Calculated properties

formula  system  theory  remark  base-10 logarithm of the per-bond Eyring rate in s⁻¹ at 80 °C and an etchant concentration of 1 mol L⁻¹
aqueous InCl2(H2O)-PH2 + HF reaction (In–P cleavage, InP cluster model)  3 additional explicit H₂O, etchant at 1 mol L⁻¹, path starting with binding of the new group at the metal center  ωB97M-V/C-PCM//B3LYP-D4  this method missed its lab check; the change with temperature is unreliable; the metal has fewer neighbors than in many solids, so may react far more easily than its film; the metal may hold too few waters; ωB97M-V's barriers on metals are below measured ones  3.6
oxidation of the Si–Ge bond in the SiGe cluster model SiF3-Ge(GeH3)3 by HO2⁻ in water  multistep oxidation in 1 M etchant with 3 extra explicit solvent waters  ωB97M-V/C-PCM//B3LYP-D4  this method missed its lab check; the change with temperature is unreliable; another path, with a much lower barrier, may be taken instead; ωB97M-V's barriers for Ge and SiGe are far above those from measured etch rates  6.9
aqueous Zr(OH)3-OZr(OH)3 + HF reaction (Zr–O cleavage, ZrO2 cluster model)  6 additional explicit H₂O, etchant at 1 mol L⁻¹, path starting with binding of the new group at the metal center  r2SCAN-D4/SMD//B3LYP-D4  this method missed its lab check; the change with temperature is unreliable; the vibrations don't confirm a saddle; the metal has fewer neighbors than in many solids, so may react far more easily than its film; the metal may hold too few waters; ωB97M-V's barriers on metals are below measured ones; forms with a further bridge, which can be much lower, were left out  6.8
Ge wet-etch step modeled by Ge-Ge cleavage of the Ge(GeH3)(OH)2-GeH3 cluster with HF in water  1 extra explicit H2O, 1 M etchant, direct path, no adduct  PBE0-D3(BJ)/SMD//B3LYP-D4  this method missed its lab check; the change with temperature is unreliable; ωB97M-V's barriers for Ge and SiGe are far above those from measured etch rates  -14.7